Simulation summary

formula	symmetry	system	functional	remark	result
Ca3PdAg2	P4/mmm, No. 123	neutral Ag vacancy defect (Vac(Ag)), calculated in a cell of 24 atoms	DFT (LDA)	-	electronic DOS in a window of about ±0.4 eV centered on the Fermi energy 0.571 states/eV per atom
ZrCo4Au	F-43m, No. 216	neutral Co on the Au site (Co(Au)), calculated in a cell of 24 atoms	r²SCAN+rVV10	-	electronic DOS in a window of about ±0.4 eV centered on the Fermi energy 0.977 states/eV per atom; DOS spin polarization near EF -55.34 %; total magnetization of the cell 26.44 μ_B; maximum site-projected spin moment 1.922 μ_B
ScNiSn	F-43m, No. 216	Au at the Ni position (Au(Ni)), 1/8 substitution	MS2	-	electronic DOS in a window of about ±0.4 eV centered on the Fermi energy 0.813 states/eV per atom
LaRh6Sn4	P-6m2, No. 187	In at the Sn position (In(Sn)) (6-fold site), x_In = 25%	DFT-PBEsol	-	electronic DOS in a window of about ±0.4 eV centered on the Fermi energy 0.558 states/eV per atom
Zr6C5	C2/m	Ge substituting for C (site 1 of 3), 1 in 15	TM	-	electronic DOS in a window of about ±0.4 eV centered on the Fermi energy 0.295 states/eV per atom
TaMoCo4Pt2	Amm2, No. 38	-	DFT-r2SCAN	-	electronic DOS in a window of about ±0.4 eV centered on the Fermi energy 0.553 states/eV per atom; DOS spin polarization near EF 8.49 %; maximum site-projected spin moment 1.231 μ_B
La6As2P3S	C2/m, No. 12	neutral As vacancy defect (Vac(As)), calculated in a cell of 36 atoms	rMS-RPBEl	-	electronic DOS in a window of about ±0.4 eV centered on the Fermi energy 0.348 states/eV per atom
Heusler FeCo2Ge	Fm-3m, No. 225	Mo at the Co position (Mo(Co)), 1/16 substitution	DFT-r2SCAN	-	electronic DOS in a window of about ±0.4 eV centered on the Fermi energy 0.239 states/eV per atom; DOS spin polarization near EF 50.65 %; total magnetization of the cell 45 μ_B; maximum site-projected spin moment 3.134 μ_B
Ca3Pd2Ag	P4/mmm, No. 123	Au at the Ag position (Au(Ag)), 1/4 substitution	DFT-r2SCAN	-	electronic DOS in a window of about ±0.4 eV centered on the Fermi energy 0.375 states/eV per atom
MoCr2	P6_3/mmc, No. 194	-	DFT-PBEsol	-	electronic DOS in a window of about ±0.4 eV centered on the Fermi energy 1.331 states/eV per atom
YC (yttrium monocarbide)	C2/m, No. 12	neutral Y vacancy defect (Vac(Y)) (5-fold site), calculated in a cell of 24 atoms	DFT-HSE06	-	electronic DOS in a window of about ±0.4 eV centered on the Fermi energy 0.397 states/eV per atom
FeB-type zirconium monogermanide	-	Hf at the Zr position (Hf(Zr)), 1/16 substitution	r²SCAN+SOC	doubtful: the average over energy may be far from the value at the Fermi level itself, and can even change the other way	electronic DOS in a window of about ±0.4 eV centered on the Fermi energy 0.287 states/eV per atom
SnSi3C2Ge2	Fmm2, No. 42	neutral C vacancy defect (Vac(C)), calculated in a cell of 32 atoms	DFT-HSE06	doubtful: the cells may differ in a second way, such as a distortion that only some of them made, so their differences needn't come from the stated change	electronic DOS in a window of about ±0.4 eV centered on the Fermi energy 0.173 states/eV per atom
Ca2PdZn4Si3	P-4m2, No. 115	In at the Zn position (In(Zn)) (site 1 of 3), 1/12 substitution	EV93	-	electronic DOS in a window of about ±0.4 eV centered on the Fermi energy 0.304 states/eV per atom
Hf2Mn3Ga	R-3m, No. 166	-	DFT (LDA)	-	electronic DOS in a window of about ±0.4 eV centered on the Fermi energy 1.164 states/eV per atom
Sn5Ge2Si5	P3m1, No. 156	-	r²SCAN-L	-	electronic DOS in a window of about ±0.4 eV centered on the Fermi energy 0.087 states/eV per atom